zinc-blende gallium phosphide [F-43m, cubic], As atom occupying a Ga lattice site (AsGa), charge -1, spin 1/2, about C3v symmetry, nucleus: P with 3 Ga at 2.32 Å, 3.17 Å from the atom with the most spin
functional: HSE
remark: the isotropic part lacks core polarization
isotropic ³¹P hyperfine coupling a: 110 MHz
axial ³¹P hyperfine coupling b (A∥ = a + 2b): 5.93 MHz